First-principles data

Formula; Space group; Case; Functional; Remark; Result
aqueous [Bi(C2O4)2(H2O)3]⁻; -; "distorted pentagonal bipyramidal, singlet, ligand bound by 4 carboxyl O; ligand, in any protonation state: oxalate"; B3LYP-D4/C-PCM with no outer waters; -; "d_min(Bi–O_carboxyl) 2.280 Å; d_max(Bi–O_carboxyl) 2.399 Å; shortest Bi–O(water) distance 2.662 Å; longest Bi–OH2 bond length 2.682 Å"
gaseous InMeCl2; -; name: dichloro(methyl)indium; binary-encounter-Bethe (BEB) theory on G0W0 levels//ωB97X-D3(BJ); not checked against measurements; "total electron ionization cross section at 100 eV 13.6 Å²; total electron ionization cross section at 200 eV 10.8 Å²; total electron ionization cross section at 500 eV 6.44 Å²; total electron ionization cross section at 1000 eV 3.93 Å²"
gaseous CoOBr2; -; name: dibromooxocobalt; binary-encounter-Bethe (BEB) theory on Hartree-Fock orbitals with an ωB97M-V threshold; "not checked against measurements; its ionization threshold is unsure"; "⟨σ_ion v⟩ for Maxwellian electrons at kT_e = 2 eV 2.6e-16 m³/s; ⟨σ_ion v⟩ for Maxwellian electrons at kT_e = 3 eV 2.4e-15 m³/s; ⟨σ_ion v⟩ for Maxwellian electrons at kT_e = 5 eV 1.6e-14 m³/s"
the reaction TiCpCl2* → TiCpCl* + Cl* on Si/Ti-terminated C54-TiSi2(131) (axes a < b < c); -; -; optB88-vdW//rev-vdW-DF2; this method puts whole depositions too far uphill; reaction energy relative to isolated adsorbed species, without coadsorbate interactions -0.22 eV
amorphous In-Ga-Zn-O (In:Ga:Zn = 2:3:1); -; "O atom (bonded to 1 In and 2 Ga; 3.50 Å from the defect) at an O vacancy with one H 2.9 Å away (charge -1; as H on metal; the missing O was bonded to 2 In and 2 Ga; the metals nearest to the vacant site are Zn at 0.9 Å, In at 2.2 Å, In at 2.4 Å, Ga at 2.6 Å and Zn at 3.4 Å)"; DFT (r2SCAN); "not checked against measurements; a learned potential made the glass; metals trap two of the electrons, and in HSE06 such forms are almost never as stable as charge +1; without the cell's charged background, about 0.2 eV higher per unit of positive charge; with the core hole its sign may differ"; "initial-state O 1s core-level shift (CLS) from the mean O binding energy in the defect-free film 0.27 eV; initial-state contribution to the O 1s binding energy shift, referenced to the same atom with no defect present 0.26 eV"
diffusion of Si along the (11-24)[1-100] symmetric tilt GB in hcp Ru; -; -; DFT (r2SCAN); this method missed its lab check; segregation energy, E_seg, with respect to the most stable bulk site in Ru (negative for attraction) -1.17 eV
gas-phase dissociative ionization e⁻ + MoO2H(iPr-amd) → MoO2(iPr-amd)⁺ + H + 2 e⁻; -; iPr-amd: N,N'-diisopropylacetamidinato; B2GP-PLYP-D3(BJ)//ωB97X-D3(BJ); not checked against measurements; thermochemical threshold at 0 K 9.31 eV
rutile GeO2 (P42/mnm) with Si on 4.17% of the Ge sites (1.5×10²¹ cm⁻³); -; periodic array of neutral dopants, at the undoped r2SCAN lattice, no spin-orbit coupling; DFT (r2SCAN); not checked against measurements; rms electron–defect scattering matrix element of the dopant multiplied by supercell volume Ω, for q = 0.73 Å⁻¹ at 1.54 eV from the conduction band edge 39 eV Å³
a CuInP2S6-type monolayer of AgSbP2Se6; -; uniform polarization reversal at fixed lattice; DFT-PBEsol; not checked against measurements; polarization switching barrier 37.55 meV per 10-atom cell
alpha-bismuth selenide; -; H_Se, 6c site, 3 bismuth neighbours, average distance 2.85 Å, chemical potentials fixed at the pure-element values; rev-vdW-DF2 with HSE06 band edges; not checked against measurements; "formation energy with the Fermi level at midgap 1.67 eV; most stable charge state with the Fermi level at midgap 1 e"
monoclinic HfO2; P2_1/c, no. 14; Tc-for-Hf substitution, charge 0, spin 3/2, about C1 symmetry, nucleus: Hf with 7 O at 2.04 to 2.22 Å, 3.17 Å from the atom with the most spin; PBEsol on HSE06 geometries; -; spin density integrated over the atom's Voronoi cell 0.005 electrons
vacancy-compensated Sc-doped Pca2₁ HfO2, Sc on 6.25% of cation sites and vacancies on 1.56% of O sites; -; uniform cation-plane-crossing switching path through Pbcm (oxygen crosses), (111) film, ε_biax = -3%, one quasirandom Hf30Sc2O63 cell; DFT-PBEsol; not checked against measurements; "ferroelectric switching barrier 135.9 meV per formula unit; energy of the switched state referenced to the as-built state, dopants staying on the same sites 9.7 meV per formula unit; c-axis spontaneous polarization, half the polarization change on switching 67.3 μC/cm2"
reaction Ni(acac)* → Ni* + acac* on Al-terminated Ni2Al3(10-11); -; acac: acetylacetonate; harmonic transition-state theory on rev-vdW-DF2; "this method missed its lab check on barriers; the barrier may be too low, as DFT didn't follow the whole path; the barrier may be far too high, as the path may not begin at the reactant's lowest pose; an earlier saddle may be higher"; "log10 of the rate constant of the forward reaction in s⁻¹ at 200 °C 3.3; log10 of the rate constant of the forward reaction in s⁻¹ at 300 °C 5.2; log10 of the rate constant of the forward reaction in s⁻¹ at 400 °C 6.4; log10(k_rev/s⁻¹) at 300 °C, per site at unit coverages 5.3"
Si-terminated HfSi(210) slab with SiF4 adsorbed (bulk axes b < c < a); -; -; detailed balance with unit sticking on r2SCAN+rVV10//rev-vdW-DF2; the same calculation in rev-vdW-DF2 missed its lab check on binding energies; "log10 of the desorption rate constant in s⁻¹ at 200 °C 10.4; log10 of the desorption rate constant in s⁻¹ at 300 °C 11.2; log10 of the desorption rate constant in s⁻¹ at 400 °C 11.6"
MoOCl4 adsorbed on Si-terminated Mo3Si(110) precovered with 14.8 H per nm²; -; 1.35 nm² cell; RPBE//rev-vdW-DF2; "the same calculation in rev-vdW-DF2 missed its lab check on clean surfaces; the layer rearranges into a higher form than its reference, and a lower one may exist; it may split as it lands"; "adsorbate binding energy (negative = attractive) -1.09 eV; ΔE_ads relative to the clean surface (positive = weaker adsorption) 0.55 eV"
gaseous RuMe2; -; name: dimethylruthenium; G0W0@ωB97X-D3(BJ)//ωB97X-D3(BJ); not checked against measurements; "EB of occupied level 7 (numbered from the HOMO, degenerate levels grouped) 10.4 eV; EB of occupied level 8 (numbered from the HOMO, degenerate levels grouped) 10.7 eV; EB of occupied level 9 (numbered from the HOMO, degenerate levels grouped) 13.5 eV; EB of occupied level 10 (numbered from the HOMO, degenerate levels grouped) 13.8 eV; EB of occupied level 11 (numbered from the HOMO, degenerate levels grouped) 21.3 eV"
iridium monosilicide; No. 62; free-standing 1.94 nm thick (100) film, 21-atomic-layer slab, both surfaces Si-terminated, unrelaxed spacing of 1.00 Å to the subsurface Ir layer, T = 300 K, transport along [001]; DFT (r2SCAN); not checked against measurements; "G_ball/W 9.21 G₀/nm; ballistic conductance normalised to cross-sectional area 0.367 ×10¹⁵ S/m²; per-area ballistic conductance ratio (G/A)/(G/A)_bulk 1.15; σ/σ_bulk in the constant relaxation time approximation with τ = τ_bulk 1.08"
decomposition Mo((CH3)3CN)2(N(CH3)2)2(a) → Mo((CH3)3CN)2(N(CH3)2)(a) + N(CH3)2(a) on pre-covered Mo(110), 9.1 CO nm⁻²; -; in-plane cell area 1.75 nm²; RPBE//rev-vdW-DF2; "any barrier to entering the layer is left out; the top lies below the separated reactants or products"; TS energy vs. gas-phase reactant 1.80 eV
the product complex of the gas-phase ligand exchange RuH2Cl2 + AlH3 → RuH3Cl + AlH2Cl; -; triplet; ωB97X-D3(BJ); -; "molar entropy at 298 K and 1 bar referenced to the isolated reactants -143.1 J/(mol K); Ru···Al separation in the additional bonding contact between the reactants 2.41 Å; MBO(Ru–Al) for the additional bond between reactants 1 and 2 0.59; Ru···H separation in the additional bonding contact between the reactants 1.83 Å; MBO(Ru–H) for the additional bond between reactants 1 and 2 0.41; net charge of the first reactant fragment from Hirshfeld population analysis -0.13 e"
a-Ta2O5 (4.7 OH/nm²); -; "C atom (in C4H10AlO; bonded to H, O and 2 C) of the adsorbed product of the step O-H* + AlMe2(OiPr) → O-AlMe(OiPr)* + CH4, 0.79 nm⁻² coverage"; PBEsol ΔSCF on r2SCAN+rVV10 geometries; "not checked against measurements; one small patch, and a learned potential made the glass; the surface is metastable, as it has a lower form; the product may have lower forms"; C 1s binding energy shift relative to C bonded to H, O and 2 C in gas-phase AlMe2(OiPr) -1.12 eV
Ca/O co-substituted zinc-blende Al0.75Sc0.25N with cation-site Ca and anion-site O fractions of 2.08% and 2.08% respectively; -; stress-free, Al35Sc12CaN47O SQS supercell, one configuration; DFT-PBEsol; not checked against measurements; energy relative to the wurtzite phase 102.0 meV per formula unit
gaseous BH(tBu)2; -; name: bis(tert-butyl)borane; binary-encounter-Bethe (BEB) theory on Hartree-Fock orbitals with an ωB97M-V threshold; this method missed its lab check; maximum total electron-impact ionization cross section 23.4 Å²
gaseous ZnCl2(thf); -; name: dichloro(tetrahydrofuran)zinc; binary-encounter-Bethe (BEB) theory on G0W0 levels//ωB97X-D3(BJ); not checked against measurements; "⟨σ_ion v⟩ for Maxwellian electrons at kT_e = 2 eV 3.7e-16 m³/s; ⟨σ_ion v⟩ for Maxwellian electrons at kT_e = 3 eV 3.5e-15 m³/s; ⟨σ_ion v⟩ for Maxwellian electrons at kT_e = 5 eV 2.5e-14 m³/s; ⟨σ_ion v⟩ for Maxwellian electrons at kT_e = 10 eV 1.4e-13 m³/s"
free-standing Hf0.5Zr0.5O2 slab (parent phase: polar orthorhombic Pca21, orientation: (011), cation layers: 8); -; polar axis c, Hf and Zr in alternate planes, with 1 × (O replaced by N on the positive face and H⁺ added on the negative face) per 37 Å² cell; LDA on r2SCAN+rVV10 geometries; "not checked against measurements; the bare film is only metastable"; surface charge-pair formation energy E_f with respect to the clean film (per pair, NH3 in, H2O out, favorable if negative) 0.340 eV
amorphous In-Ga-Zn oxide (In:Ga:Zn = 1:3:2); -; "metal with a share of the trapped electrons at an O vacancy holding one H (charge -1; with two electrons trapped on metals)"; DFT (r2SCAN); "such values missed their lab check; a learned potential made the glass; some sites may ionize in a larger cell; some sites aren't minima in HSE06; some sites include a lasting rearrangement of the glass; most sites are probably less stable than at charge +1"; "⁷¹Ga nuclear quadrupole coupling constant C_Q (mean absolute value, 22 sites with Ga in that position) 22.8 MHz; absolute ⁷¹Ga C_Q (lowest of 22 sites where that metal is Ga) 12.8 MHz; ⁷¹Ga QCC magnitude (C_Q), max. of 22 sites where the metal is Ga 43.1 MHz; 1σ variability of the ⁷¹Ga QCC magnitude (C_Q) among 22 Ga sites 7.1 MHz"
zinc-blende AlAs; F-43m; Be on Al's site next to interstitial H, charge 0, C3v symmetry, local vibrational mode: the 4th highest of 5, 2-fold degenerate, in a phonon gap; DFT (r2SCAN); its lab check passed, but had no case like this; "Δω_harm (H→D at the defect) -59.6 cm⁻¹; harmonic H/D frequency ratio with the defect's H replaced by D 1.229"
amorphous oxide of Ga and Zn in the atomic ratio 1:5; -; "Ga atom (bonded to 4 O; 3.24 Å from the defect) at an O vacancy (charge +2; the missing O was bonded to 4 Zn; nearest metals Zn at 2.1 Å, Zn at 2.4 Å, Zn at 2.6 Å, Zn at 3.0 Å and Ga at 3.2 Å)"; DFT (r2SCAN); "such values missed their lab check; a learned potential made the glass; includes a lasting rearrangement of the glass"; "⁷¹Ga C_Q -19.2 MHz; electric field gradient asymmetry parameter 0.72"
CH3NH(ads) → CH2NH(ads) + H(ads) on the Pt(111) surface; -; -; harmonic transition-state theory on optB88-vdW//rev-vdW-DF2; the same calculation in rev-vdW-DF2 missed its lab check on barriers; "log10 of the rate constant of the forward reaction in s⁻¹ at 200 °C 7.8; log10 of the rate constant of the forward reaction in s⁻¹ at 300 °C 8.8; log10 of the rate constant of the forward reaction in s⁻¹ at 400 °C 9.4; log10(k_rev/s⁻¹) at 300 °C, per site at unit coverages 7.1"
CH3CHCHN(CH3)CH3 on Al/Cu-terminated θ-CuAl2(101); -; -; optB88-vdW//rev-vdW-DF2; the same calculation in rev-vdW-DF2 missed its lab check on binding energies; "free energy of adsorption with harmonic vibrational contributions at 200 °C and 10 Pa 0.33 eV; free energy of adsorption with harmonic vibrational contributions at 300 °C and 10 Pa 0.60 eV; free energy of adsorption with harmonic vibrational contributions at 400 °C and 10 Pa 0.87 eV"
4H-SiC; P63mc; vacancy of Si next to interstitial O, on the hexagonal site of Si, net spin 0 μB at charge 0 and 1 μB at charge -1; r2SCAN + one-dimensional multiphonon theory with HSE06 coupling; "the same atoms are lower as another defect; the spin is unsure; may be a broken-symmetry spin state; from an extrapolated curve; other routes probably dominate; such values missed their lab check badly, and real capture can be far faster"; direct non-radiative multiphonon capture cross-section for holes at 300 K, defect initially in charge state -1 2.5e-20 cm²
gaseous Ag(C2H4); -; name: (ethylene)silver; binary-encounter-Bethe (BEB) theory on G0W0 levels//ωB97X-D3(BJ); not checked against measurements; "total electron ionization cross section at 50 eV 11.6 Å²; total electron ionization cross section at 70 eV 12.1 Å²; total electron ionization cross section at 100 eV 11.8 Å²; total electron ionization cross section at 200 eV 9.52 Å²; total electron ionization cross section at 500 eV 5.75 Å²; total electron ionization cross section at 1000 eV 3.53 Å²"
β-Ga2O3; C2/m; Fe on Ga's site next to Ge on Ga's site, charge +1, spin 5/2, on the Ga site with 4 O at a mean 1.84 Å and the Ga site with 6 O at a mean 2.00 Å, about C1 symmetry, nucleus: Fe with 6 O at 1.93 to 2.22 Å, part of the defect and with the most spin; PBEsol on HSE06 geometries; -; spin density integrated over the atom's Voronoi cell 4.050 electrons